Calculated properties

a Si dangling bond (backed by two Si and one O) with added NH2 near the interface of La-doped HfO2/SiO2 on Si(001), 0.4 Å into the Si from interface 4, the lower (001) face of Si against SiO2 by hybrid DFT (HSE06) (remark: one site in one model; the site was built around H, so may be tight; a lower structure may be missing; its depth differs with its charge; not checked against measurements) → passivation reaction energy (negative if exothermic) exchanging atoms with N2 molecules and H2 molecules (Fermi level at mid-gap of Si) -2.89 eV, passivation reaction energy (negative if exothermic) from NH3, releasing 1/2 H2 (Fermi level at mid-gap of Si) -1.78 eV
O vacancy with added NH near the a-HfO2/a-InGaZn4O7 interface, 0.2 Å into the amorphous HfO2 from interface 1 by HISS (remark: one site in one model; the defect moves or rebonds away from this site; a lower structure may be missing; the passivant doesn't stay bonded at the defect; a nearby site is lower; a lower state of another sort isn't counted; includes a wider rearrangement of the stack; an unsure charge correction; not checked against measurements) → passivation reaction energy (negative if exothermic) exchanging atoms with N2 molecules and H2 molecules (Fermi level at mid-gap of amorphous InGaZn4O7) 1.09 eV, passivation reaction energy (negative if exothermic) from NH3, releasing H2 (Fermi level at mid-gap of amorphous InGaZn4O7) 2.32 eV